DFT results

A film, in (010) orientation, of AgIn5La6 (slab thickness ca. 8 Å, Miller indices {110} referred to the underlying cubic lattice) was studied in WC, where its density of states within about 0.2 eV of the Fermi energy equals 1.299 states/eV per atom.
Within DFT-HSE06, In incorporated on the Cd sublattice (In_Cd) in rhombohedral CdSe3TeZn3 (R3m) (1/4 substitution) is found to have a calculated maximum gap around the Fermi energy of 1.391 eV and a calculated gap between the highest occupied and lowest unoccupied levels of 0.000 eV.